First-principles data

polar o-phase (Pca21) Hf0.5Zr0.5O2 (101) film with 4 layers of metal ions and vacuum on both sides, polar c axis, alternating Hf/Zr planes, (1×2) surface cell, 1 O²⁻ added to the positive face and as many removed from the negative face per 74 Å² by PBEsol on r2SCAN+rVV10 geometries (remark: not checked against measurements) → bulk energy of the parent phase with respect to monoclinic P21/c bulk 55.2 meV per cation
c-HfO2 (111) slab in vacuum (Fm-3m, 8 cation layers), clean surface, symmetry-constrained by r2SCAN+rVV10 (remark: not checked against measurements) → bulk energy of the parent phase with respect to monoclinic P21/c bulk 203.1 meV per cation
free-standing (101) slab of nonpolar orthorhombic (Pbcn) ZrO2 with 5 cation layers, bare slab, Miller indices for a 5.0 × 5.6 × 5.2 Å cell by LDA on r2SCAN+rVV10 geometries (remark: not checked against measurements) → bulk energy of the parent phase with respect to monoclinic P21/c bulk 198.1 meV per cation